[PBE0-D3(BJ)//ωB97X-D3(BJ)] the gas-phase ion-pair formation e⁻ + IrCl3Br → IrCl3⁺ + Br⁻ + e⁻ (remark: not checked against measurements; a ground state's spin is unsure): reaction threshold energy from thermochemistry at 0 K = 8.00 eV
[r²SCAN-D4//ωB97X-D3(BJ)] gas-phase dissociative ionization e⁻ + FeCpH(CO)2 → FeCp(CO)2 + H⁺ + 2 e⁻ (remark: not checked against measurements): reaction threshold energy from thermochemistry at 0 K = 16.30 eV
[PBE0-D3(BJ)//ωB97X-D3(BJ)] gas-phase DEA process e⁻ + Ga(SiH3) → Ga + SiH3⁻ (remark: not checked against measurements): reaction threshold energy from thermochemistry at 0 K = 0.92 eV
[ωB97M-V//ωB97X-D3(BJ)] dissociative attachment of a free electron to an isolated GeO molecule producing Ge and O⁻ (remark: not checked against measurements; an atom's spin-orbit lowering may be too small): reaction threshold energy from thermochemistry at 0 K = 5.16 eV
[r²SCAN-D4//ωB97X-D3(BJ)] gas-phase DI process e⁻ + W(PF3)2 → 2e⁻ + W(PF3)⁺ + PF3 (remark: not checked against measurements): reaction threshold energy from thermochemistry at 0 K = 8.77 eV
[r²SCAN-D4//ωB97X-D3(BJ)] electron-induced dipolar dissociation of gaseous OsH4 into H⁻ and OsH3⁺ (remark: not checked against measurements): reaction threshold energy from thermochemistry at 0 K = 10.87 eV
[r²SCAN-D4//ωB97X-D3(BJ)] gas-phase dissociative ionization e⁻ + Mo(EtCp)(CO)(NO) → Mo(EtCp)(NO)⁺ + CO + 2 e⁻ (remark: not checked against measurements; the double hybrid and the other functionals disagree): reaction threshold energy from thermochemistry at 0 K = 8.50 eV
[B2GP-PLYP-D3(BJ)//ωB97X-D3(BJ)] the gas-phase ion-pair formation e⁻ + AsH2(NHtBu) → AsH2⁻ + NHtBu⁺ (rearranged) + e⁻ (remark: not checked against measurements): reaction threshold energy from thermochemistry at 0 K = 6.31 eV
[PBE0-D3(BJ)//ωB97X-D3(BJ)] dissociative attachment process e + CHF2CF2CHF2 → F⁻ + CHF2CFCHF2 in the gas phase, parent molecule: 1,1,2,2,3,3-hexafluoropropane (remark: not checked against measurements): reaction threshold energy from thermochemistry at 0 K = 1.61 eV
[PBE0-D3(BJ)//ωB97X-D3(BJ)] the gas-phase dissociative ionization e⁻ + RhCp(C2Me2)(CO) → RhCp(CO)⁺ + MeC≡CMe + 2 e⁻, C2Me2: 2-butyne (remark: not checked against measurements): reaction threshold energy from thermochemistry at 0 K = 8.71 eV
[CCSD(T)//ωB97X-D3(BJ)] dissociative electron ionisation of isolated Cu(OH) (products: Cu, OH⁺, 2 e⁻) (remark: not checked against measurements): reaction threshold energy from thermochemistry at 0 K = 16.17 eV
[CCSD(T)//ωB97X-D3(BJ)] gas-phase dissociative ionization e⁻ + NC4H8 → C4H7N (SMILES C1=NCCC1) + H⁺ + 2 e⁻, parent molecule: the neutral radical of the pyrrolidino ligand (remark: not checked against measurements): reaction threshold energy from thermochemistry at 0 K = 14.82 eV